Computed values

crystal & symmetry & theory & remark & E_f [eV/atom] \\
\hline
ZnCdSeTe & R3m, rhombohedral & DFT (LDA) & doubtful: it includes the strain energy of another functional's geometry & -0.28 \\
BiMg2Sb3O12 & Cmm2, orthorhombic & DFT-r2SCAN & - & -1.81 \\
Pb3ZrNb2O9 (lead zirconium niobium oxide) & Cmmm, orthorhombic & DFT-r2SCAN & - & -2.33 \\
Nb5CN4 & P-6m2, hexagonal & DFT-PBEsol & - & -1.17 \\